Computed values

When V2Nb4Si5 (Ibam) is calculated with PBE, the net magnetic moment μ is 0.00 μ_B/atom. When MnO2 (P42nm) (+0.5% uniaxial strain along [110]) is calculated with r2SCAN, the net magnetic moment μ is 0.00 μ_B/atom. When Ba2RuTaO6 (Fm-3m) (+2% uniaxial strain along [001]) is calculated with PBEsol, the net magnetic moment μ is 0.10 μ_B/atom. We ran HSE06 on VTaO4 (Pnc2) and found that its net magnetic moment μ is 0.33 μ_B/atom.